Sn2O(SO4) (P-421c): theory against experiment

Density: calculated: HSE06 4.133 g/cm³; r²SCAN 4.29 g/cm³ | expt.: 4.35 g/cm³ (calculated from X-ray cell)
Lattice constant a: calculated: HSE06 11.18 Å | expt.: 10.93 Å (tetragonal, X-ray diffraction)
Lattice constant c: calculated: HSE06 8.982 Å | expt.: 8.931 Å (tetragonal, X-ray diffraction)